First-principles data

Ca₂ZrO₄ [Pbam], hydrogen interstitial defect
functional: the study of a defect (r2SCAN, against HSE06's band edges)
ΔH_f of the defect at E_F = E_VBM + E_g/2 in its most favorable growth limit: 0.94 eV

CdIn₄Sb₄Se [R3m], oxygen interstitial defect
functional: the study of a defect (r2SCAN+rVV10, against HSE06's band edges)
ΔH_f of the defect at E_F = E_VBM + E_g/2 in its most favorable growth limit: 1.74 eV
energy to form the interstitial from its elemental reservoir at a mid-gap Fermi level: -1.17 eV

CdZn3S4 [P-43m], interstitial O
functional: the study of a defect (r2SCAN, against HSE06's band edges)
ΔH_f of the defect at E_F = E_VBM + E_g/2 in its most favorable growth limit: 1.96 eV
energy to form the interstitial from its elemental reservoir at a mid-gap Fermi level: 0.06 eV

Mg₂CdSeS₂ [Cmc2₁], thallium incorporated on the cadmium sublattice
functional: the study of a defect (r2SCAN+rVV10, against HSE06's band edges)
ΔH_f of the defect at E_F = E_VBM + E_g/2 in its most favorable growth limit: 0.60 eV

PdF2-type magnesium fluoride, nitrogen incorporated on the fluorine sublattice
functional: the study of a defect (r2SCAN, against HSE06's band edges)
ΔH_f of the defect at E_F = E_VBM + E_g/2 in its most favorable growth limit: 5.45 eV

BeZnSi₂As₄ [I4̄], lithium incorporated on the beryllium sublattice
functional: the study of a defect (r2SCAN, against HSE06's band edges)
ΔH_f of the defect at E_F = E_VBM + E_g/2 in its most favorable growth limit: 0.22 eV
defect formation energy at mid-gap on the lowest-energy site under the most favorable growth conditions: 0.22 eV

zinc-blende InSb [F-43m], interstitial Fe
functional: the study of a defect (r2SCAN, against HSE06's band edges)
ΔH_f of the defect at E_F = E_VBM + E_g/2 in its most favorable growth limit: 2.17 eV
energy to form the interstitial from its elemental reservoir at a mid-gap Fermi level: 2.17 eV

MgZn₃Se₄ [I4̄2m], arsenic incorporated on the selenium sublattice
functional: the study of a defect (r2SCAN, against HSE06's band edges)
ΔH_f of the defect at E_F = E_VBM + E_g/2 in its most favorable growth limit: 0.82 eV